DFT results

With PBEsol, we obtain for the (100) Cs2IrFCl5 surface [I4mm] (7.1 Å film) a magnetic moment of 0.11 μB per atom.
Calculations on a free-standing 2D crystal of MoTlOI4 [C2] (1 layer) with LDA (remark: not the ground state) yield a magnetic moment of 0.13 μB per atom.
Calculations on the (100) FeCoGa surface [I4mm] (4.3 Å film) with HSE06 yield a magnetic moment of 1.68 μB per atom.
With BEEF-vdW, we obtain for the (10-11) surface of CeAl2Ge2 [P-3m1] (9.7 Å film) a magnetic moment of 0.24 μB per atom.
Calculations on the (010) FeTa2O6 surface [C2/m] (3.8 Å film) with PBEsol yield a magnetic moment of 0.44 μB per atom.
Calculations on a slab model of the (010) surface of CdNiF4 (about 10 Å thick ({110} on the underlying tetragonal axes), with Cl for the outermost F) with PBEsol yield a magnetic moment of 0.33 μB per atom.
With r2SCAN, we obtain for the (100) WCo3 surface [Pmmn] (8.1 Å film) a magnetic moment of 0.65 μB per atom.
Calculations on the (100) surface of NpOSe [P4/nmm] (7.6 Å film) with PBEsol yield a magnetic moment of 1.00 μB per atom.